First-principles data

Crystal; Symmetry; Functional; Result
Ca3Ag4In7; C2/m; r²SCAN; "mean Bader basin volume (Ca) 15.5 Å³; mean Bader basin volume (Ag) 26.1 Å³; mean Bader basin volume (In) 26.5 Å³"
ScAuIn; P63/mmc; r²SCAN; formation energy -0.69 eV per atom